Calculated properties

ordered Ga₀.₇₅Al₀.₂₅P [I-42m], Se on the P site (SeP), site fraction 1/16 / HSE06 (remark: doubtful: it includes the strain energy of another functional's geometry) / substitution energy 0.98 eV
Ga₂PdRhLa [I-4m2], Ag on the Pd site (AgPd), site fraction 1/5 / MS-B86bl (remark: doubtful: it includes the strain energy of another functional's geometry) / substitution energy 1.39 eV
Cd2In3AlO8 [R-3m], Sn substituting for In, 1 in 6 / r2SCAN+rVV10 / substitution energy 0.58 eV
RuNi2Al3 [P-3m1], Ge substituting for Al (next to 6 Ni and 2 Ru), 1 in 18 / HSE06 / substitution energy 1.14 eV
YbH2O2Cl [P21/m], Se substituting for Cl, 1 in 4 / OFR2 (remark: doubtful: it includes the strain energy of another functional's geometry) / substitution energy 5.84 eV
AgV₄Te₈ [I-4m2], Se on the Te site (Se_{Te}) (4-fold site), site fraction 1/16 / r2SCAN / substitution energy -0.33 eV
AuPd₂AgO₄ [P2/m], N on the O site (NO) (3-fold site), site fraction 1/12 / HSE06 / substitution energy 3.42 eV
Pb₈S₆SeTe [P2/m], Sn on the Pb site (SnPb) (site 3 of 4), site fraction 1/16 / MACE-MPA-0 (machine-learned potential) / substitution energy 0.30 eV
ZrPt6Sn [P4/mmm], Si substituting for Sn, 1 in 4 / r2SCAN / substitution energy 0.46 eV
NbPt6In [P4/mmm], Ta substituting for Nb, 1 in 4 / PBEsol / substitution energy -0.29 eV
GaBPSb [Cm], Se on the P site (SeP) (next to 1 B), site fraction 1/6 / r2SCAN / substitution energy 1.14 eV
Sn₃Pd₃Mg₂ [P6₃/mcm], Cd on the Mg site (CdMg), site fraction 1/8 / r2SCAN+SOC (remark: doubtful: it includes the strain energy of another functional's geometry) / substitution energy 0.58 eV
Ga₄Pt₂Ca₃ [C2/m], Co on the Pt site (CoPt), site fraction 1/6 / MACE-MPA-0 (machine-learned potential) / substitution energy 1.82 eV
AlLa₂SrO [P2/m], Cl on the O site (ClO), site fraction 1/6 / HSE06 / substitution energy 3.67 eV
Sn₂CdPbSe₄ [P2/m], I on the Se site (ISe) (next to 1 Cd, 2 Pb and 3 Sn), site fraction 1/16 / PBEsol (remark: doubtful) / substitution energy 0.50 eV
BaSiP₂O₈ [C2/m], Ga on the Si site (GaSi), site fraction 1/4 / vdW-DF2 (remark: doubtful: it includes the strain energy of another functional's geometry) / substitution energy 4.10 eV
Ga₄Co₃Mn [P4/mmm], Fe on the Co site (FeCo) (8-fold site), site fraction 1/12 / r2SCAN (remark: doubtful) / substitution energy 0.64 eV
Al₄Ga₃BN₈ [Cm], Pb on the Ga site (PbGa) (site 2 of 2), site fraction 1/12 / HSE06 / substitution energy 5.68 eV
BiK₂Rb [P-6m2], Na on the K site (NaK) (next to 3 Bi and 6 K), site fraction 1/12 / PBEsol / substitution energy 0.01 eV
ordered Si₀.₅Ge₀.₂₅Sn₀.₂₅ [Fmm2], In on the Si site (InSi), site fraction 1/16 / PET-OMat-S (machine-learned potential) / substitution energy 0.31 eV
Na5BrI4 [I4/mmm], Te substituting for I (site 2 of 2), 1 in 12 / BLYP (remark: doubtful: it includes the strain energy of another functional's geometry) / substitution energy 2.22 eV
Pt₃HfSe₅Te₃ [P3m1], As on the Se site (AsSe) (site 4 of 5), site fraction 1/15 / rev-vdW-DF2 (remark: doubtful: it includes the strain energy of another functional's geometry) / substitution energy 0.21 eV
PtTaS₂Se₂ [P3m1], Fe on the Ta site (FeTa), site fraction 1/4 / r2SCAN (remark: doubtful: it includes the strain energy of another functional's geometry) / substitution energy 2.14 eV
Y2CuTe [P21/m], Co substituting for Cu, 1 in 8 / BLYP (remark: doubtful: it includes the strain energy of another functional's geometry) / substitution energy -0.05 eV
Ce₂MgSi₂ [P4/mbm], Ca on the Mg site (CaMg), site fraction 1/6 / PBEsol / substitution energy 0.34 eV
AuSrAs [P-6m2], Zn on the Au site (ZnAu) (site 2 of 2), site fraction 1/12 / HSE06 / substitution energy 0.81 eV
Cu₄IrHf [F-43m], Pd on the Ir site (PdIr), site fraction 1/4 / PBEsol / substitution energy -0.47 eV
Ni₆GeTe₂ [I4mm], Se on the Te site (SeTe) (8-fold site), site fraction 1/8 / HSE06 / substitution energy 0.01 eV
infinite-layer SrCuO2 [P4/mmm], Sc substituting for Sr, 1 in 8 / AM05 (remark: doubtful: it includes the strain energy of another functional's geometry) / substitution energy -1.68 eV
Ir₃Ti [P6₃/mmc], Nb on the Ti site (NbTi), site fraction 1/6 / HSE06 / substitution energy 0.07 eV
alpha-Ti₃C₂Si, Na on the Si site (NaSi), site fraction 1/8 / HSE06 / substitution energy 3.22 eV
B20 AlPd, Ga on the Al site (GaAl), site fraction 1/16 / PBEsol / substitution energy 0.47 eV